r²SCAN run on PrB12 (space group Fm-3m, cubic) finished: volume = 8.4 Å³/atom